First-principles data

At the r²SCAN with HSE06 band edges level, a vacancy on the phosphorus sublattice in CdGa4P4S (R3m, #160) (crystallographic site 3a located at 0, 0, 0.05) (remark: further charges may be stable) shows a double acceptor level (-/2-) above Ev of 2.22 eV and a double acceptor level (-/2-) below Ec of 0.14 eV.

At the r²SCAN+rVV10 with HSE06 band edges level, nickel on the hafnium site in Hf2TeS6 (C2/m, #12) shows an acceptor level (0/-) above Ev of 0.52 eV, an acceptor level (0/-) below Ec of 1.23 eV, a double acceptor level (-/2-) above Ev of 0.77 eV and a double acceptor level (-/2-) below Ec of 0.98 eV.

At the r²SCAN level, the complex formed by magnesium on the hafnium site and scandium on the hafnium site in ferroelectric orthorhombic hafnium oxide (remark: the host may rearrange around Mg_Hf–Sc_Hf(+1)) shows a donor level (+/0) above Ev of -0.16 eV.

According to HSE06, interstitial nitrogen in Zn2GaPN4 (I-4, #82) has a double donor level (2+/+) above Ev of 0.60 eV, a double donor level (2+/+) below Ec of 3.29 eV, a donor level (+/0) above Ev of 1.83 eV, a donor level (+/0) below Ec of 2.05 eV, an acceptor level (0/-) above Ev of 2.70 eV and an acceptor level (0/-) below Ec of 1.18 eV.

According to HSE06, a vacancy on the fluorine sublattice in SrCaMg2F8 (I-4, #82) (remark: further charges may be stable; From another starting structure this defect rearranged the whole cell, so a lower form exists, its energies are upper limits, and its levels may be wrong) has a transition level (+/-) above Ev of 7.66 eV and a transition level (+/-) below Ec of 1.49 eV.

According to DD-RSH-CAM, lithium on the strontium site in SrMgB2O5 (P2_1/c, #14) (remark: further charges may be stable) has an acceptor level (0/-) above Ev of 2.44 eV and an acceptor level (0/-) below Ec of 6.55 eV.

At the DD-RSH-CAM level, lead on the bismuth site in Rb2Bi2(SeO3)3F2 (Cm, #8) (crystallographic site 2a located at 0.71, 0, 0.18) shows a transition level (+/-) above Ev of 1.92 eV and a transition level (+/-) below Ec of 4.02 eV.

According to HSE06, N on S's site in InAsS3 (Cmc21) (site 4a at 0 0.08 0.34) (remark: further charges may be stable) has a transition level (+/-) above Ev of 0.08 eV and a transition level (+/-) below Ec of 1.42 eV.